First-principles data

orthorhombic V6CrRu5 [#71] was studied in r2SCAN meta-GGA, where its theoretical band-gap energy equals 0.0 eV.

Within r2SCAN+D3(BJ), a sheet of H2Cd2O3 [P-3m1] (2 layers) is found to have a theoretical band-gap energy of 1.4 eV.

monoclinic Hg2Mg2Zn2SSe5 [#8] was studied in HSE06 hybrid DFT, where its theoretical band-gap energy equals 1.7 eV.

Within GW (G0W0@r2SCAN), the (100) facet of tetragonal Ca2AsH [#129] (6.5 Å thick) is found to have a theoretical band-gap energy of 3.0 eV.

The (010) surface of Pd5Au2Zn2 [C2/m] (7.9 Å film) was studied in SG4, where its theoretical band-gap energy equals 0.0 eV.

Within r2SCAN+SOC, monoclinic Zr3W3N4 [#5] is found to have a theoretical band-gap energy of 0.0 eV.

monoclinic MgZn5SSe5 [#6] was studied in HSE06 hybrid DFT, where its theoretical band-gap energy equals 2.6 eV.

Within HSE06 hybrid DFT, the (100) facet of monoclinic V6Mo [#12] (13.3 Å thick) is found to have a theoretical band-gap energy of 0.0 eV.